Computed values

* oxygen interstitial defect in a-In-Zn-O, In/Zn = 2/1, at a site where it rests at charge 0 as a peroxide ion, with O bonded to In at 2.18 Å, In at 2.28 Å, In at 2.38 Å, In at 2.59 Å, and O bonded to In at 2.23 Å, In at 2.33 Å, In at 2.49 Å: HSE06 (relaxed in HSE06) (remark: a learned potential made the glass; not checked against measurements, and a related check on crystals missed; the RPA puts such levels lower in energy; one site in one model) (0/−2) CTL below the CBM 0.69 eV
* SiHSiH on the (111) surface of rhodium: optB88-vdW//rev-vdW-DF2 (remark: the same calculation in rev-vdW-DF2 missed its lab check; some starts fell apart, so it may be short-lived) reaction energy of formation from gaseous SiH4 and gaseous H2 -2.90 eV
* hawleyite (CdS), As-for-S substitution, in the growth that favours it most, with chemical potentials relative to the elements of -0.1 eV for As and -1.38 eV for S: r2SCAN with HSE06 band edges (remark: an unsure finite-size correction; not checked against measurements) ΔEf(q = +5) with the Fermi energy at the VBM 0.39 eV
* 2H-AlN, Ni at an interstitial site, neutral, 1e20 defects/cm³: r2SCAN + T-matrix and Boltzmann transport (remark: this method missed its lab check) average phonon-defect scattering rate at 2 THz due to force-constant changes only 0.12 ns⁻¹, average phonon-defect scattering rate at 3 THz due to force-constant changes only 0.70 ns⁻¹, average phonon-defect scattering rate at 4 THz due to force-constant changes only 2.7 ns⁻¹, average phonon-defect scattering rate at 6 THz due to force-constant changes only 22 ns⁻¹, average phonon-defect scattering rate at 8 THz due to force-constant changes only 100 ns⁻¹, average phonon-defect scattering rate at 12 THz due to force-constant changes only 160 ns⁻¹
* one added water molecule (whole or as two hydroxyls) in amorphous In-Zn oxide (In:Zn = 5:1), Fermi level at the conduction band minimum, against water vapour: HSE06 (relaxed in HSE06) (remark: a learned potential made the glass; not checked against measurements, and a related check on crystals missed; without dispersion) standard deviation over sites beside voids of the formation energy (charge 0, as two hydroxyls) 0.28 eV, standard deviation over sites beside voids of the formation energy (charge 0, as a whole molecule) 0.43 eV
* the reaction BH3* → BH2* + H* on Mo(110) precovered with 5.3 Cl per nm², 1.12 nm² cell: r2SCAN+rVV10//rev-vdW-DF2 (remark: the same calculation in rev-vdW-DF2 missed its lab check on clean surfaces' barriers) forward activation barrier from the adsorbed reactant 0.31 eV, change in apparent activation energy relative to the clean surface, both measured from the gas phase 0.55 eV
* LaAl2Ge2 [No. 164], r2SCAN structure: HSE06 + Boltzmann transport with a constant mean free path (remark: not checked against measurements) transverse orbital magnetoresistance Δρ/ρ at Bλ = 100 T nm (averaged over three axes) 0.93 %, transverse orbital magnetoresistance Δρ/ρ at Bλ = 1000 T nm (averaged over three axes) 35 %, longitudinal orbital magnetoresistance Δρ/ρ at Bℓ = 100 T nm, averaged over three axes 0.56 %, longitudinal orbital magnetoresistance Δρ/ρ at Bℓ = 1000 T nm, averaged over three axes 27 %
* adlayer of Me-amd on Al-terminated θ-CuAl2(001), 1.46 nm² cell, Me-amd: N,N'-dimethylacetamidinate: r2SCAN+rVV10//rev-vdW-DF2 (remark: not checked against measurements; the surface itself rearranges; at best metastable in rev-vdW-DF2; may be far too high, as forms that rebuild the surface were set aside) average formation energy per adsorbate at a coverage of 4.8 nm⁻², relative to gas-phase CH4, NH3 and H2 4.45 eV
* reaction AlH3(PH3)(g) → AlH2(PH3)(g) + H(g): CCSD(T)//ωB97X-D3(BJ) (remark: not checked against measurements) D_0 3.58 eV
* Cl occupying the oxygen site in amorphous 1:3:2 In-Ga-Zn oxide, at an O site originally bonded to Ga at 1.85 Å, In at 2.06 Å, In at 2.12 Å, Zn at 2.47 Å, Fermi level at the conduction band minimum, against ½Cl2 and ½O2: HSE (remark: a learned potential made the glass; not checked against measurements; one site in one model) formation energy in charge state +1 2.70 eV
* SiO2 on Si(110), O atom (bonded to 2 Si at 1.61 to 1.67 Å with an angle of 137°; 3.3 Å from the defect's centre; 0.4 Å into the amorphous SiO2 from the interface) at a Si dangling bond (backed by three Si, a centre of the Pb family) (charge -1; 0.6 Å into the Si from the interface) in a stack: HSE (remark: one small model of the interface) ground-state intrinsic atomic orbital (IAO) charge on the oxygen atom -0.90 e
* single fluorine atom on a suspended graphene membrane with one carbon atom missing: transition-state theory on RPBE-D3(0) on r2SCAN+rVV10 geometries (remark: not checked against measurements; only between two bound sites, not for getting free; rough, by a factor of ten or more; no tunnelling) lg(k_cross/s⁻¹) for the barrier through the sheet (from the landing site, 25 °C) -42.9, lg(k_cross/s⁻¹) for the barrier through the sheet (from the landing site, 400 °C) -11.8
* layered hexagonal phase of Al0.75Sc0.25N containing zinc at 8.33% and silicon at 8.33% of the cation sites, constrained to stay flat, stress-free, one quasi-random Al28Sc12Si4Zn4N48 cell: LDA (remark: not checked against measurements) lattice parameter a 3.369 Å, cell parameter c 4.226 Å
* the gas-phase addition WO2Cl2 + NH3 → WO(NH2)(OH)Cl2: PW6B95-D3(BJ)//ωB97X-D3(BJ) (remark: not checked against measurements) enthalpy of reaction at 298 K -8.6 kJ/mol
* amorphous InGaZnO4 with a low mass density of 4.75 g cm⁻³, O atom (bonded to 2 In and 1 Ga; 2.93 Å from the defect) at interstitial H (charge +1; as a hydroxyl; nearest metals In at 2.5 Å, In at 2.6 Å, In at 2.7 Å, Zn at 2.9 Å and Ga at 3.2 Å): HSE06 on r2SCAN geometries (remark: such values missed their lab check; a learned potential made the glass) oxygen-17 quadrupolar coupling C_Q 5.48 MHz
* YVB4 [No. 55], r2SCAN structure, axes c < a < b: LAK + Boltzmann transport with a constant mean free path (remark: not checked against measurements) transverse orbital magnetoresistance Δρ/ρ at Bλ = 100 T nm (averaged over three axes) 3.4 %, transverse orbital magnetoresistance Δρ/ρ at Bλ = 1000 T nm (averaged over three axes) 110 %, longitudinal orbital magnetoresistance Δρ/ρ at Bℓ = 100 T nm, averaged over three axes 1.7 %, longitudinal orbital magnetoresistance Δρ/ρ at Bℓ = 1000 T nm, averaged over three axes 26 %
* beta-Ga2O3, native Ga interstitial, charge +3, on the Ga site with 6 O at 1.94 to 2.08 Å, atom: Ga with 4 O at 1.78 to 1.99 Å, part of the defect: PBEsol ΔSCF on r2SCAN geometries (remark: such values missed their lab check, which had only other elements) Ga 2p binding energy minus its site-averaged value in the defect-free lattice 1.88 eV
* surface-bound CO on silicon-terminated tetragonal MoSi2(112): RPBE//rev-vdW-DF2 (remark: the same calculation in rev-vdW-DF2 missed its lab check on binding energies) adsorption Gibbs free energy ΔG_ads(T, p) at T = 200 °C and p = 10 Pa, harmonic approximation 0.85 eV, adsorption Gibbs free energy ΔG_ads(T, p) at T = 300 °C and p = 10 Pa, harmonic approximation 1.09 eV, adsorption Gibbs free energy ΔG_ads(T, p) at T = 400 °C and p = 10 Pa, harmonic approximation 1.32 eV
* SrAu3Al2 [No. 62], r2SCAN structure, axes b < c < a: HSE06 + Boltzmann transport with a constant mean free path (remark: the same calculation in r2SCAN missed its lab check; a component's sign depends on the scattering that is assumed) ordinary RH at 295 K (H ∥ a, low-field limit, negative if electron-like) -0.399 ×10⁻¹⁰ m³/C, low-field Hall coefficient R0 for H ∥ b at T = 295 K -4.25 ×10⁻¹⁰ m³/C, ordinary weak-field Hall coefficient at 295 K with the field along the c axis (negative for electron-like carriers) -4.76 ×10⁻¹⁰ m³/C, orientation-averaged normal Hall coefficient at 295 K (low field, negative for n-type conduction) -3.14 ×10⁻¹⁰ m³/C
* amorphous WO3 with 4.1 OH per nm² (a model of tungsten's native oxide), reaction [C4H9S]* + MoO2Cl2 → Cl* + [C4H9S]MoO2Cl at a full inhibitor layer of butanethiol (bound by BuSH + OH* → C4H9S* + H2O; 4.1 per nm²), 1.46 nm² cell: optB88-vdW//r2SCAN+rVV10 (remark: not checked against measurements; from a constrained structure, not a true saddle; one patch of a glass that a learned potential made) ETS relative to the separated reactants 0.71 eV, barrier height measured from the adsorbed state 1.58 eV
* Ta(N(CH3)2)(NH)* → Ta(NH)* + N(CH3)2* on the N-terminated ε-TaN(10-11) surface: RPBE//rev-vdW-DF2 forward activation barrier from the adsorbed reactant 0.79 eV
* SiMe3(NMe2) adsorbed on hydroxylated monoclinic HfO2(-111), with 2.3 terminal OH and 2.3 bridging OH per nm², coverage 0.76 per nm², intact: r2SCAN+rVV10 shortest N_ads–Hf_surf bond distance 2.52 Å, largest change in silicon-nitrogen bond length on adsorption 0.100 Å, largest change in carbon-nitrogen bond length on adsorption 0.044 Å
* (2×1)-reconstructed Si(100) surface with each dimer atom capped by a single F, etch step (*Si)2(*SiF)Si• + FNO(g) → (*Si)2(*SiF)SiF + NO(g) (the dangling bond taking F from FNO), 1.18 nm² cell: RPBE//r2SCAN+rVV10 (remark: not checked against measurements; other bonds change too) overall reaction energy (isolated reactants to isolated products) -2.42 eV, E(adsorbed products) − E(separated reactants) -2.72 eV, energy required to desorb the volatile reaction product 0.30 eV
* Si–C bond cleavage in the SiC or SiCO cluster model Si(CH2SiH3)2F-CH2SiH3 by OH⁻ in aqueous solution, 3 further explicit waters, etchant at 1 mol/L, associative path: r2SCAN-D4/SMD//B3LYP-D4 (remark: this method missed its lab check) Gibbs free energy of the reactant complex relative to the separated reactants at 25 °C 31.3 kJ/mol, relative Gibbs energy of TS1 (Si-O formation, 25 °C, separated reactants taken as zero) 46.8 kJ/mol, G_rel of the intermediate (adduct, 25 °C, separated reactants as reference) 19.7 kJ/mol, ΔG_TS2 relative to the free reactants (Si-C breaking with H transfer, T = 25 °C) 102.4 kJ/mol, Gibbs energy ΔG of the post-reactive complex relative to the reactants at infinite separation (25 °C) -92.1 kJ/mol